DFT results

| crystal | space group | theory | wavelength at the reflectance minimum [nm] | reflectance at the dip [%] |
|---|---|---|---|---|
| Mg₃CoRh₂Sn₃ | P-62m | r2SCAN | 430 | 42 |
| LaAgAuSi2 | I-4m2 | r2SCAN | 690 | 44 |
| Sc4ZrRu | P4/mmm | r2SCAN | 510 | 43 |
| HfTi4Os | C2/m | r2SCAN | 690 | 50 |
| BaAuGa3 | I4mm | r2SCAN | 480 | 51 |
| La₂MgCu₂ | P4/mbm | r2SCAN | 440 | 45 |
| Mg₂Ag₃Ga₃ | Pmmm | r2SCAN | 610 | 71 |
| Mn₂CoAl | P4mm | r2SCAN | 420 | 47 |
| Ca₂LaZn₂In₂ | R-3m | r2SCAN | 420 | 41 |
| CaY3Ag4 | P4/mmm | r2SCAN | 570 | 36 |
| Gd₆FeBi₂ | P-62m | r2SCAN+rVV10 | 490 | 38 |
| Hf₂Pt₃Au | P4mm | r2SCAN | 630 | 33 |
| LaMg₅P₄ | P-3m1 | r2SCAN | 740 | 17 |
| Ca₂Ni₂Al | C2/c | r2SCAN | 430 | 50 |
| ZrTi₂In | P4/mmm | r2SCAN | 420 | 48 |
| VPdAu | I4mm | r2SCAN | 570 | 52 |
| Cu₂MnCr₃O₈ | R-3m | r2SCAN+U | 500 | 15 |
| ScMgCo | I4mm | r2SCAN | 470 | 44 |
| CrMnCoSi | F-43m | r2SCAN | 630 | 49 |
| YZrRu2 | Fm-3m | r2SCAN | 480 | 40 |
| CaNiGeSi₂ | I4mm | r2SCAN | 600 | 51 |
| Sn₄SbTe₅ | I4/m | r2SCAN+rVV10 | 480 | 72 |
| Zr₄NbRu₅ | P4/mmm | r2SCAN | 510 | 51 |
| Ta₄SiTe₄ | Pbam | r2SCAN+rVV10 | 450 | 35 |